{"compound": "monoclinic Al2As3GaInSb", "space_group": "Cm", "method": "DFT-LDA", "computed VBM–CBM gap [eV]": 0.40}
{"compound": "wurtzite zinc sulfide", "space_group": "P63mc", "system": "neutral vacant S site (VS), under -0.5% of biaxial strain in the (0001) plane, 36-atom cell, Zn-rich", "method": "RPBE", "remark": "doubtful: it includes the strain energy of another functional's geometry", "energy of formation [eV]": 1.66}